amorphous HfO₂ film surface with an areal OH density of 6.7/nm², reaction O-H* + InMe3 → O-InMe2* + CH4 (InMe3 = trimethylindium) at a full inhibitor layer of aniline (bound by aniline + OH* → C6H6N* + H2O; 4.2 per nm²), cell footprint 1.19 nm², gas pressure set to 10 Pa by transition-state theory on HSE06-D3(BJ)//r2SCAN+rVV10 (remark: not checked against measurements; one patch of a glass that a learned potential made; with estimated vibrations) → kB T² d ln k/dT for the reaction from the adsorbed state at 250 °C 1.50 eV, base-10 logarithm of the unimolecular rate constant from the adsorbed state in s⁻¹ at 250 °C -5.2, log10 kr (reverse reaction, kr in s⁻¹) at 250 °C -6.9, log10 of the reaction probability at 250 °C -16.1
clean TiN (100) facet, Mo(CO)6 adsorbed on a full inhibitor layer of N,N-dimethylaniline (bound by PhNMe2 → C8H10N* + ½ H2; 2.2 per nm²), cell footprint 1.78 nm², gas pressure set to 10 Pa by transition-state theory on r2SCAN+rVV10 (remark: not checked against measurements; with estimated vibrations) → log10 of the fractional coverage of physisorbed or chemisorbed intact molecules in equilibrium with the gas at 250 °C, not counting reactions -8.4